LaEuTe4 (P4mm), 151Eu Mössbauer spectrum by r2SCAN+rVV10 => Eu isomer shift δ (vs. EuF3) -9.4 mm/s, nuclear quadrupole coupling constant of europium 5.31 mm/s, main component V_zz of the EFG tensor at Eu 4.23 ×10²¹ V/m², EFG asymmetry parameter η at the Eu site 0.00
KNa2InF6 (R3) by r2SCAN meta-GGA => mean K Bader volume 19.3 Å^3, mean Na Bader volume 8.4 Å^3, mean In Bader volume 11.6 Å^3, mean F Bader volume 17.5 Å^3
Ba2CaAg (Cmcm) by r2SCAN meta-GGA => barium 5p occupation number per atom 6.0, occupied Ba 5p band center relative to the Fermi level -14.57 eV, silver 4d occupation number per atom 9.9, occupied Ag 4d band center relative to the Fermi level -4.92 eV
Fe3CoRh2 (Cmmm) by r2SCAN meta-GGA => calculated energy band gap 0.00 eV
Li4ZnReO6 (C2) by r2SCAN meta-GGA => electron mass 3° off the a-axis 2.0 m_e, b-axis electron effective mass 5.4 m_e, conduction-band effective mass at 3° from the normal to the (001) plane 9.7 m_e
NaMnS2 (Pmn2_1) by r2SCAN meta-GGA => valence-band separation E_v1 − E_v2 within the VBM spin channel 0.47 eV
ordered ZnTe0.5Se0.5 (Cm) by r2SCAN+rVV10 shifted to the HSE06 gap => index of refraction at 589 nm for light polarized 4° from the c-axis 2.86, principal refractive index at 589 nm (axis close to the bc-plane normal) 2.87, refractive index along the b axis at 589 nm 2.90
LaSc3Zn2 (P4/mmm) by r2SCAN meta-GGA (remark: metallic, and in good metals electrons carry most of the heat) => ratio of bulk to shear moduli (K/G) 1.43, longitudinal wave speed c_L 4.69 km s⁻¹, transverse elastic wave velocity v_t 2.83 km s⁻¹, v_m 3.12 km s⁻¹, Debye temperature (Θ_D) 330 K, κ_min 0.72 W m-1 K-1